At the CCSD(T)//ωB97X-D3(BJ) level, CF<sub>3</sub>CH⁻ formation by electron attachment to gas-phase CF<sub>3</sub>CHF with loss of a neutral fluorine atom (parent molecule: 1,2,2,2-tetrafluoroethyl radical) (remark: not checked against measurements) shows a thermodynamic threshold (T = 0 K) of 3.15 eV.
At the r2SCAN-D4//ωB97X-D3(BJ) level, the gas-phase dissociative ionization e⁻ + SnHI → SnH + I⁺ + 2 e⁻ (remark: not checked against measurements) shows a thermodynamic threshold (T = 0 K) of 13.12 eV.